| Compound | Symmetry | Case | Theory | Initial biaxial modulus [GPa] |
|---|---|---|---|---|
| SiC | F4̄3m | under equibiaxial tensile strain in the (100) plane, relaxed along the normal | DFT (r2SCAN) | 462 |